compound; space group; method; result
monoclinic SrBiBS4; P2_1/m; r2SCAN; average electron effective mass 0.61 m_e
orthorhombic MgAgZnGa2; Cmcm; r2SCAN; incompressibility 70 GPa
cubic BaZr3O4F6; Fm-3m; r2SCAN; "F 2p orbital occupancy per atom 5.6; fluorine 2p band centre (filled states only, valence band top at zero) -3.39 eV"
CuMoO4; P-1; r2SCAN; "elastic tensor component C11 89.7 GPa; elastic tensor component C12 63.5 GPa; elastic tensor component C13 23.3 GPa; elastic tensor component C22 220 GPa; elastic tensor component C23 78.3 GPa; elastic tensor component C33 169 GPa"
SrMgIn; P4/nmm; r2SCAN; volume 31.2 Å3/atom
hexagonal Nb5CuSn3; P6_3/mcm; r2SCAN; g(EF) 0.50 per eV per atom
monoclinic Li2B2O4(OH)4; P2_1/c; r2SCAN+rVV10 shifted to the HSE06 gap; "energy at which direct absorption first reaches 1 per micrometre 6.19 eV; calculated absorption edge offset above Eg 0.09 eV; energy at which direct absorption first reaches 10 per micrometre 7.99 eV; direct absorption coefficient at 589 nm 0.00 per μm; maximum theoretical PV efficiency for a 0.5-micrometer-thick absorber (direct absorption only) 0.0 %"
tetragonal Ni4PdCu4; I4/mmm; r2SCAN; magnetization M 0.00 Bohr magnetons per atom
cubic MnRhIrAl; F-43m; r2SCAN; g(EF) 0.45 per eV per atom
orthorhombic Ba2TaN3; Cmcm; r2SCAN shifted to the HSE06 gap; "a-axis refractive index at 589 nm 2.56; RI at 589 nm (along b) 2.50; RI at 589 nm (along c) 2.43"
Yb2PdGe6; Amm2; r2SCAN; Fermi-level DOS including spin-orbit effects 1.31 per eV per atom
Li2CePuCl8; P2/m; r2SCAN+U; "shortest Li–Cl distance 2.61 Å; shortest Pu–Cl distance 2.68 Å; shortest Ce–Cl distance 2.71 Å"